Computed values

Cs2SiF6 [Fm-3m] by r2SCAN => ⟨q_Bader⟩(Cs) 0.94 e, ⟨q_Bader⟩(Si) 3.41 e, ⟨q_Bader⟩(F) -0.88 e